crystal; space group; theory; optical absorption edge at 1 μm⁻¹ (direct transitions only) [eV]; calculated optical absorption onset relative to E_g [eV]; optical absorption edge at 10 μm⁻¹ (direct transitions only) [eV]; direct-transition absorption coefficient α(589 nm) [per μm]; photovoltaic efficiency limit of a 0.5 μm film from direct optical transitions [%]
rhombohedral Na2PbMgF6; R3; r2SCAN shifted to the HSE06 gap with spin–orbit coupling; 5.77; 0.02; 5.91; 0.00; 0.0